PBEsol ΔSCF on HSE06 geometries gives an O atom (bonded to 1 Al at 1.78 Å, 1 Ga at 1.88 Å and 1 In at 2.23 Å; 2.0 Å from the defect's centre; 0.5 Å into the amorphous InGa3Zn2O8 from the interface) at an O vacancy (charge 0; 0.2 Å into the amorphous InGa3Zn2O8 from the interface) in a stack of all-amorphous Al2O3-on-InGa3Zn2O8 stack (remark: atoms' shifts narrowly missed their lab check; one small model of the interface) a core-level O 1s binding-energy shift (relative to the mean line inside the amorphous InGa3Zn2O8 without the defect) of -0.16 eV, an initial-state part of the O 1s shift (relative to the mean line inside the amorphous InGa3Zn2O8 without the defect) of -0.31 eV and a final-state (screening) part of the O 1s shift (relative to the mean line inside the amorphous InGa3Zn2O8 without the defect) of 0.15 eV. r2SCAN-D4//ωB97X-D3(BJ) predicts that the gas-phase ion-pair formation e⁻ + MoO2H(iPr-amd) → Mo(O)H(iPr-amd)⁺ + O⁻ + e⁻ (iPr-amd: N,N'-diisopropylacetamidinato) (remark: not checked against measurements) has a thermochemical threshold energy at 0 K of 11.41 eV. LAK on r2SCAN geometries gives an O atom (bonded to 3 In and 1 Zn; 2.66 Å from the defect) at an O vacancy holding one H (charge +1; as H on metal; the missing O was bonded to 4 In; nearest metals In at 2.1 Å, In at 2.3 Å, In at 2.3 Å, In at 2.5 Å and In at 3.1 Å) in amorphous In-Ga-Zn-O (In:Ga:Zn = 3:1:1) (remark: such values missed their lab check; a learned potential made the glass) a quadrupole coupling C_Q of ¹⁷O of -1.18 MHz. PBEsol on r2SCAN geometries gives solute Sc atoms in tantalum(III) nitride (TaN) (space group P-6m2, hexagonal) (element-rich limits at μ_i = μ_i(pure element) or where a vacancy formation energy reaches zero, other compounds neglected) (remark: the same calculation in r2SCAN missed its lab check) an equilibrium activation energy of diffusion by Ta vacancies, from its most stable site (Ta-rich) of 7.00 eV and an equilibrium activation energy of diffusion by Ta vacancies, from its most stable site (N-rich) of 4.33 eV. r2SCAN+rVV10 predicts that Sn_4 cluster on the bare TiSi2(001) surface of the C54 phase (lowest-energy flat-lying configuration) (remark: the thin slab distorts; the surface is metastable, as it has a lower form) has a shortest Sn-Sn distance within the cluster of 2.97 Å, a shortest distance to a surface Si atom of 2.60 Å, a net Bader charge on the cluster of -0.31 e, a net Hirshfeld spin moment on the cluster of 0.0 μB and an adhesion energy against the free cluster frozen in this shape (positive if bound) of 10.28 eV. DD-PBE0 gives interstitial oxygen in amorphous In2O3 (site-averaged value) (remark: a learned potential made the glass; not checked against measurements; it may sooner change its charge at most sites; a lower hop is often missed) a lowest single-hop barrier (charge -2, the spare oxide ion moves on) of 0.86 eV and a lowest single-hop barrier (charge 0, the O-O bond passes to another pair of O) of 1.36 eV. r2SCAN gives V(Be)–B(Be) in wurtzite beryllium monoxide (space group P63mc, hexagonal) (energetically preferred configuration in each charge state) (remark: its two charges lie on unlike sites or axes; not checked against measurements) a transition level above valence band (+1/0) of 0.58 eV, a pressure coefficient of the transition level's height above the valence band (+1/0) of 0 meV/GPa and a pressure coefficient of the transition level's depth below the conduction band (+1/0) of 50 meV/GPa. RPBE predicts that a single Ir adatom at an A step (with a square microfacet) of fcc Co(111) (remark: the same calculation in r2SCAN+rVV10 missed its lab check on barriers) has a hopping barrier on the upper terrace of 0.111 eV, a hopping barrier along the step's foot of 0.416 eV, a barrier for descending the step by a hop, from its upper edge of 0.985 eV, a Ehrlich-Schwoebel barrier by a hop (descent saddle less terrace saddle) of 0.861 eV, a barrier for descending the step by exchange, from its upper edge of 0.022 eV and a Ehrlich-Schwoebel barrier by exchange (descent saddle less terrace saddle) of -0.102 eV. ωB97M-V/C-PCM//B3LYP-D4 gives the aqueous cleavage of the Sn-O bond of Sn(OH)3-OSn(OH)2CH3 (a cluster model of a tin-oxo resist) by HCl (3 further explicit waters, etchant at 1 mol/L, its parts already together, a path on which the metal first binds the new group) (remark: this method missed its lab check; includes the metal's uptake of water; the metal may hold too few waters; forms with a further bridge, which can be much lower, were left out) a Gibbs energy of the reactant complex relative to the separated reactants (25 °C) of -75.3 kJ/mol and a Gibbs energy of the first transition state relative to the separated reactants (Sn-Cl forms, 25 °C) of -54.6 kJ/mol. r2SCAN gives Ca on Al's site next to interstitial H in alpha-Al2O3 (space group R-3c) (charge 0) a Bader charge of O (one atom 4.8 Å from the defect's centre) of -1.67 e and a Bader charge of O (one atom 5.3 Å from the defect's centre) of -1.67 e. PBEsol on HSE06 geometries gives W on In's site next to Zn on Ga's site in InGaZnO4 (space group P2/m) (Ga and Zn ordered in rows, charge +1, spin 1/2, on the In site with 6 O at a mean 2.19 Å, about C1 symmetry, nucleus: Zn with 4 O at 1.96 to 2.04 Å, 3.61 Å from the atom with the most spin) (remark: the isotropic part lacks core polarization) an isotropic ⁶⁷Zn hyperfine coupling a of 3.72 MHz and an axial ⁶⁷Zn hyperfine coupling b (A∥ = a + 2b) of 0.29 MHz. rev-vdW-DF2 gives the reaction Ir(EtCp)(cod)* → Ir(cyclo[C(CHCH3)CHCHCHCH])(cod)* + H* on Ir(111) precovered with 5.6 CO per nm² (1.61 nm² cell, cod: 1,5-cyclooctadiene) (remark: this method missed its lab check on clean surfaces' barriers; the barrier may be too high, as the path starts above the reactants' lowest state; only an estimate, as no saddle converged) an activation barrier from the adsorbed reactant of 1.05 eV and an energy of the transition state less that on the clean surface, both relative to the gas of 0.43 eV. r2SCAN with semicore states predicts that an O atom (bonded to 1 In and 2 Ga at 1.82 to 2.06 Å) in non-crystalline In-Ga oxide of metal composition In:Ga = 2:1 (melt-quench model no. 6, without defects) (remark: such values missed their lab check; a learned potential made the glass) has a quadrupole coupling C_Q of ¹⁷O of 4.95 MHz. r2SCAN+rVV10//rev-vdW-DF2 predicts that the reaction Ru(Me-amd)2(CO)2* → Ru(Me-amd)2(CO)* + CO* on Ru(10-15) precovered with 5.9 CO per nm² (1.69 nm² cell, Me-amd: N,N'-dimethylacetamidinate) (remark: the same calculation in rev-vdW-DF2 missed its lab check on clean surfaces' barriers; the saddle has no imaginary mode on a rigid slab; any barrier to entering the layer is left out) has an energy of the transition state relative to the gas-phase reactant of -5.52 eV. rev-vdW-DF2//r2SCAN+rVV10 gives BF3 adsorbed on a free monolayer of WS2 (coverage 0.72 per nm², intact) (remark: not checked against measurements) an adsorption energy (negative if bound) of -0.21 eV. r2SCAN+rVV10 predicts that t-phase Hf0.5Zr0.5O2 (P42/nmc) with 12.5% Gd (cation-site basis) and 3.12% compensating O vacancies (O-site basis) (in-plane cell vectors of the polar phase's (111) plane scaled by 0% biaxial strain, own orientation of lowest energy, one special quasi-random Hf14Zr14Gd4O62 cell) (remark: the tetragonal cell is distorted, and is tetragonal only on average; nearer to cubic than to tetragonal) has a mean bond length of Gd of 2.354 Å. PBEsol ΔSCF on HSE06 geometries predicts that a Zn atom (bonded to 4 O at 1.94 to 2.04 Å; 3.0 Å from the defect's centre; 6.7 Å into the amorphous InGaZnO4 from the other interface) at an O vacancy with added 2 H (charge +4; 6.3 Å into the amorphous InGaZnO4 from the interface) in a stack of all-amorphous Al2O3-on-InGaZnO4 stack (remark: atoms' shifts narrowly missed their lab check; one small model of the interface; includes a wider rearrangement of the stack; an unsure alignment; the passivant doesn't stay bonded at the defect) has a core-level Zn 2p binding-energy shift (relative to the mean line inside the amorphous InGaZnO4 without the defect) of 0.99 eV, an initial-state part of the Zn 2p shift (relative to the mean line inside the amorphous InGaZnO4 without the defect) of 1.02 eV and a final-state (screening) part of the Zn 2p shift (relative to the mean line inside the amorphous InGaZnO4 without the defect) of -0.03 eV. r2SCAN gives solute Ca atoms in Mo3Al (space group Pm-3n, cubic) (element-rich limits at μ_i = μ_i(pure element) or where a vacancy formation energy reaches zero, other compounds neglected) (remark: this method missed its lab check; this route is in doubt) an equilibrium activation energy of diffusion by Mo vacancies, from its most stable site (Mo-rich) of 6.07 eV and an equilibrium activation energy of diffusion by Mo vacancies, from its most stable site (Al-rich) of 5.72 eV. PBEsol on rescaled r2SCAN geometries gives an extra O atom in amorphous Ta50N32O18 (in one cell, at the most stable site, with nearby atoms Ta 2.05, Ta 2.12, Ta 2.14, Ta 2.21 Å away, without zero-point energy) (remark: not checked against measurements; a most stable site has a host atom moved to another place, and a lower one may have been missed; a learned potential made the glass) a solution energy at the most stable site (per atom, from triplet O2 gas) of -4.02 eV. PBEsol on rescaled r2SCAN geometries gives a free-standing 0.59 nm diameter [10-10] nanowire of Ti (space group P63/mmc) (8 atoms per repeat) (remark: partly reconstructed from the ideal cut) a largest atomic magnetic moment of 0.44 μB, a lowest atomic magnetic moment (negative if opposed to the largest) of -0.10 μB and a net sum of the atomic magnetic moments (per 8-atom cell) of 0.89 μB. rev-vdW-DF2 predicts that cleavage of Si3H8* into SiH3SiH2SiH2* + H* on a δ-Ni2Si(100) slab (cell axes b < a < c) terminated by Ni and pre-covered by 5.7 Cl per nm² (A = 1.05 nm²) has a Si-H distance in the transition state (breaking bond) of 2.08 Å, a magnitude of the transition state's imaginary frequency (rigid slab) of 399 cm-1, a net Bader charge on the adsorbate in the transition state of 0.24 e and a zero-point correction to the forward barrier of -0.04 eV. HSE06 ΔSCF on r2SCAN geometries predicts that the nearest metal to an H on metal at interstitial H (charge -1) in amorphous In-Ga-Zn-O (In:Ga:Zn = 3:1:2) (remark: not checked against measurements; a learned potential made the glass; some sites include a lasting rearrangement of the glass; most sites probably have a lower form) has a scatter (1σ) of the core-level In 3d binding-energy shift (over 10 sites where that is In) of 0.19 eV. PBEsol on HSE06 geometries gives Fe(Y) in C-type yttrium sesquioxide (charge -2, spin 3/2, on the Y site with 6 O at a mean 2.28 Å, about C1 symmetry, nucleus: O with 4 Y at 2.23 to 2.30 Å, 3.77 Å from the atom with the most spin) an isotropic ¹⁷O hyperfine coupling a of 1.46 MHz, an axial ¹⁷O hyperfine coupling b (A∥ = a + 2b) of 0.14 MHz, a quadrupole coupling eQVzz/h of ¹⁷O of -0.59 MHz and a net spin on the atom (in its Voronoi cell) of -0.017 electrons. rev-vdW-DF2 on r2SCAN+rVV10 geometries predicts that one Ca atom on free-standing monolayer 1H-MoS2 with a 21.8° tilt boundary of pentagons and heptagons, with Mo-Mo bonds (remark: the same calculation in r2SCAN+rVV10 missed its lab check) has a binding energy (at its deepest site, against the free atom, positive if bound) of 4.28 eV and an energy relative to an adatom on the pristine sheet (at its deepest site) of -2.93 eV. RPBE//rev-vdW-DF2 gives AlH2(CH3)* → AlH2* + CH3* on Al/Ru-terminated RuAl(110) (remark: the barrier may be far too high, as the path may not begin at the reactant's lowest pose; no saddle, as the path falls straight to the products) an energy of the proposed path's top relative to the gas-phase reactant of -1.99 eV. LAK on r2SCAN geometries gives an In atom (neighbours O at 2.08, 2.13, 2.20, 2.46 and 2.57 Å; H at 1.75 Å; nearest metal Ga at 3.02 Å; 1.75 Å from the defect) at an O vacancy holding two H (charge +2; as one H on metal and a hydroxyl; the missing O was bonded to 2 In and 1 Zn; nearest metals In at 1.8 Å, Zn at 2.5 Å, Zn at 2.7 Å, In at 2.8 Å and Zn at 3.2 Å) in amorphous In-Ga-Zn-O (In:Ga:Zn = 2:1:2) (remark: such values missed their lab check, which had only other elements; a learned potential made the glass; the structure isn't a minimum in HSE06; includes a lasting rearrangement of the glass) a quadrupole coupling C_Q of ¹¹⁵In of -385 MHz and a field-gradient asymmetry η of 0.27. LDA predicts that (Mg, Si) co-doped layered hexagonal GaN with 8.33% Mg and 8.33% Si on the cation sites, layers held flat (in-plane lattice fixed to that of wurtzite (0001) at +2% biaxial strain, one Ga40Mg4Si4N48 special quasirandom structure) (remark: not checked against measurements) has a lattice constant a of 3.209 Å and a lattice constant c of 4.738 Å. DD-r2SCAN predicts that Sn(Si)–Se(Si) in diamond cubic elemental silicon (overall spin moment 0 μB when the defect charge is +2, 1 μB when it is +1) (remark: such barriers missed their lab check, and real ones can be far lower) has a classical capture barrier from the configuration-coordinate curves (hole capture at charge +1) of 1.38 eV and a Marcus capture barrier (hole capture at charge +1) of 1.59 eV. r2SCAN predicts that O at the Σ3 (112)[1-10] symmetric tilt grain boundary in bcc Ta (most stable site, one solute atom per 0.80 nm²) has a shortest O-Ta distance from the solute of 2.07 Å, a Bader charge of the O solute of -1.43 e and a Voronoi volume of the O solute of 10.4 Å³. TASK on r2SCAN geometries gives InAs (F-43m) with Al on 3.12% of the In sites (5.6×10²⁰ cm⁻³) (periodic array of neutral dopants, at the undoped r2SCAN+rVV10 lattice, no spin-orbit coupling) (remark: not checked against measurements) a dopant scattering potential for electrons (rms matrix element times cell volume, between states 0.90 Å⁻¹ apart and 1.27 eV from the band edge) of 38 eV Å³. BEEF-vdW on rev-vdW-DF2 geometries predicts that an ordered monolayer of the thiol C6H5F9S (R-SH → RS* + H*, R = 1H,1H,2H,2H-perfluorohexyl, H* on a surface anion) on bare AlN(10-10) surface (remark: not checked against measurements; a small difference, which magnifies errors) has a reaction energy per added molecule (on going from 2.16 to 2.59 per nm², negative if favourable) of -3.0 eV and a reaction energy per added molecule (on going from 2.59 to 3.24 per nm², negative if favourable) of -4.0 eV. rev-vdW-DF2 gives an ordered monolayer of the silanetriol C11H24O3Si (O-H* + R-Si(OH)3 → O-Si(OH)2R* + H2O, R = undec-10-enyl) on 4H-SiC(0001), with one OH on each top Si atom (3.49 molecules per nm², 2 per cell) (remark: this kind of calculation missed its lab check; on the hexagonally stacked one of this polytype's two terraces; such tilts were far too large; the silanes aren't cross-linked) a mean tilt of the tails from the surface normal of 48 degrees.